{"compound": "Ta₄RuRh₃Ga₂Al₂", "space_group": "Imm2", "method": "DFT (r2SCAN)", "transverse elastic wave velocity in the polycrystal [km s⁻¹]": 2.354, "elastic Debye temperature θD [K]": 319.0}
{"compound": "Li2Ta5NbO16", "space_group": "Pc", "method": "DFT (PBEsol)", "transverse elastic wave velocity in the polycrystal [km s⁻¹]": 2.907, "elastic Debye temperature θD [K]": 427.5}